## amorphous SiO2 with 4.1 OH per nm², band of the antisymmetric Si-Cl stretch of Cl bonded to Si (the lower in wavenumber of 2 such; one mode per cell) at the reacting site after the step O-H* + SiCl4 → O-SiCl3* + HCl, 1.5 nm² cell
DFT (PBEsol) results
remark: such values missed their lab check in r2SCAN+rVV10; one small patch, and a learned potential made the glass; another conformer than in r2SCAN+rVV10; the product may have lower forms
harmonic wavenumber: 582 cm-1

## amorphous Si3N4 with 4.3 NH2 and 4.3 NH per nm², band of the scissor of NH2 bonded to Si (3 modes per cell) at the reacting site before the step N-H* + Hf(NMe2)4 → N-Hf(NMe2)3* + HNMe2, 1.2 nm² cell
rev-vdW-DF2 results
remark: such values missed their lab check in r2SCAN+rVV10; one small patch, and a learned potential made the glass
harmonic wavenumber (intensity-weighted mean): 1495 cm-1

## clean Al(111) surface, band of the rock of CH3 bonded to N (the highest in wavenumber of 4 such; one mode per cell) at the reacting site after the step SiMe3(NMe2) → SiMe3* + NMe2*, 1.1 nm² per periodic cell
DFT (PBEsol) results
remark: such values missed their lab check in r2SCAN+rVV10; the product may have lower forms
harmonic wavenumber: 1212 cm-1

## diamond-cubic Ge (space group Fd-3m), In on Ge's site next to interstitial F, at the measured lattice, charge 0, C1 but nearly Cs symmetry, local vibrational mode: the highest of 2, mainly a stretch of Ge-F
DFT (PBEsol) results
remark: the cell may be too small
harmonic wavenumber (64-site cell, one k-point): 496 cm-1

## HfZrO4 (HZO) (space group Pc, no. 7), H_i-W_Hf, polar orthorhombic phase, Hf and Zr in alternate (001) planes, charge +1, C1 symmetry, local vibrational mode: the highest of 3, mainly a stretch of O-H
DFT (r2SCAN) results
harmonic wavenumber: 3562 cm-1
harmonic wavenumber (D in place of the defect's H): 2591 cm-1
harmonic wavenumber (¹⁸O in place of ¹⁶O at an O 0.97 Å from the defect's H): 3551 cm-1

## hydroxylated monoclinic ZrO2(001) slab carrying 7.5 bridging OH groups per square nanometer, band of the bend of OH bonded to two Zr (the 3rd highest in wavenumber of 3 such; 2 modes per cell) at the reacting site before the step O-H* + HfCl4 → O-HfCl3* + HCl, 1.1 nm² per periodic cell
r2SCAN+rVV10 results
remark: such values missed their lab check in r2SCAN+rVV10; less sure, as it couples to atoms that were held
harmonic wavenumber (intensity-weighted mean): 591 cm-1

## zinc-blende ZnS(110) slab bearing two intact H2S, one SH and one H for every three surface Zn atoms, gain peak (mostly the antisymmetric deformation of CH3 bonded to Si; the higher in wavenumber of 2 such) in the infrared difference spectrum (after less before, reacting groups only, field normal to the surface, 20 cm-1 line width) of the step S-H* + SiMe3(NMe2) → S-SiMe3* + HNMe2, 1.2 nm² per periodic cell
r2SCAN+rVV10 results
remark: the product may have lower forms
harmonic wavenumber: 1449 cm-1

## Si(111) surface with all other sites capped by H, band of the bend of SiH bonded to three Si (4 modes per cell) at the reacting site after the step SiHCl3(g) → SiHCl2* + Cl* (at two neighbouring top atoms (bare Si and bare Si)), 1.2 nm² per periodic cell
rev-vdW-DF2 results
remark: the product may have lower forms
harmonic wavenumber (intensity-weighted mean): 601 cm-1

## clean Ir(111) surface, band of the in-plane vibration of H bonded to three Ir (the higher in wavenumber of 2 such; one mode per cell) at the reacting site before the step F* + H* → HF (earlier: HF dissociates at a bond to H), 1.0 nm² per periodic cell
r2SCAN+rVV10 results
remark: such values missed their lab check in r2SCAN+rVV10
harmonic wavenumber: 710 cm-1
harmonic wavenumber with D in place of H: 502 cm-1

## clean Ru(0001) surface, band of the bend of CH bonded to two C and Ru (the 3rd highest in wavenumber of 7 such; 2 modes per cell) at the reacting site after the step RuCp2 → Ru(C5H5)* + C5H5*, 1.0 nm² per periodic cell
DFT (PBEsol) results
remark: such values missed their lab check in r2SCAN+rVV10; the product may have lower forms
harmonic wavenumber (intensity-weighted mean): 1205 cm-1

## C (space group Fd-3m), S on C's site next to interstitial H, charge 0, Cs symmetry, local vibrational mode: the highest of 3, mainly a stretch of S-H
HSE06 at r2SCAN's lattice results
harmonic wavenumber: 3160 cm-1

## 2H-tungsten disulphide, Ta_W-N_S, 2H polytype, at the measured lattice, charge -1, Cs symmetry, local vibrational mode: the 3rd highest of 4
DFT (PBEsol) results
harmonic wavenumber: 570 cm-1

## hydroxylated α-Al2O3(0001), with 15.3 bridging OH per nm², band of the skeletal bend at C bonded to three C and Ru (mixed with the C-C stretch of CH2 bonded to two C; rock of CH3 bonded to C; the higher in wavenumber of 2 such; one mode per cell) at the reacting site after the step O-H* + Ru(EtCp)2 → O-Ru(EtCp)* + EtCpH, 1.4 nm² cell
rev-vdW-DF2 results
remark: such values missed their lab check in r2SCAN+rVV10; the product may have lower forms
harmonic wavenumber: 612 cm-1

## clean Co(0001) surface, band of the in-plane vibration of H bonded to three Co (2 modes per cell) at the reacting site after the step aniline → NHPh* + H* (aniline dissociates at a bond to H), 0.8 nm² per periodic cell
DFT (PBEsol) results
remark: such values missed their lab check in r2SCAN+rVV10; the product may have lower forms
harmonic wavenumber (intensity-weighted mean): 906 cm-1

## hydroxylated monoclinic HfO2(-111), with 2.3 terminal OH and 2.3 bridging OH per nm², band of the O-H stretch of hydrogen-bonded OH bonded to two Hf (the lower in wavenumber of 2 such; one mode per cell) at the reacting site before the step O-H* + O-MoO2Cl* → (O)2MoO2* + HCl (earlier: MoO2Cl2 binds at O-H and loses Cl as HCl), 1.3 nm² cell
rev-vdW-DF2 results
remark: such values missed their lab check in r2SCAN+rVV10; other bonds also changed, which the equation doesn't show
harmonic wavenumber: 3066 cm-1

## 4H-silicon carbide (space group P63mc, no. 186), C_i-Sc_Si, 4H polytype, charge 0, Cs symmetry, local vibrational mode: the only one, mainly a stretch of C-C
PBEsol at r2SCAN's lattice results
harmonic wavenumber: 1602 cm-1

## hexagonal lanthanum(III) oxide (space group P-3m1, no. 164), Zr_La-Al_La, charge -1, C1 symmetry, local vibrational mode: the 2nd highest of 4 found about its light atoms
HSE06 at r2SCAN's lattice results
remark: its lab check passed, but had no case like this
harmonic wavenumber: 682 cm-1

## AlN(10-10), with one NH2 on each top Al and one H on each top N, band of the bend of NH bonded to three Al (4 modes per cell) at the reacting site before the step N-H* + HfCl4 → N-HfCl3* + HCl, 0.9 nm² cell
r2SCAN+rVV10 results
harmonic wavenumber (intensity-weighted mean): 962 cm-1
harmonic wavenumber with D in place of H: 764 cm-1

## wurtzite GaN (space group P63mc), Ca on Ga's site next to P on N's site, charge 0, C3v symmetry, local vibrational mode: the 2nd highest of 2, mainly a stretch of Ca-P, in a phonon gap
DFT (r2SCAN) results
remark: its lab check passed, but had no case like this
harmonic wavenumber: 378 cm-1
harmonic wavenumber (⁴⁴Ca in place of ⁴⁰Ca at a Ca 2.59 Å from the defect's P): 375 cm-1

## clean Mo(110) surface, band of the Mo-C stretch of CH3 bonded to Mo and Si (mixed with the skeletal bend at Si bonded to three C and three Mo; symmetric Mo-Si stretch of Si bonded to three C and three Mo; one mode per cell) at the reacting site before the step Cl* + SiMe3* → SiMe3Cl (earlier: SiMe3Cl dissociates at its bond to Cl), 1.1 nm² per periodic cell
rev-vdW-DF2 results
remark: such values missed their lab check in r2SCAN+rVV10
harmonic wavenumber: 324 cm-1

## MgO (magnesia) (space group Fm-3m, no. 225), N_O-B_Mg, charge 0, Cs symmetry, local vibrational mode: the highest of 4, shared by the defect's B and N
RPBE at r2SCAN's lattice results
remark: its lab check passed, but had no case like this
harmonic wavenumber: 1211 cm-1